When monoclinic Y8O10(O2)F2 (C2/m, monoclinic) is calculated with a learned potential, Reuss's bound at 300 K, on a structure that the potential relaxed and DFT didn't, the Reuss bulk modulus at 300 K from a machine-learning interatomic potential is 143.3 GPa.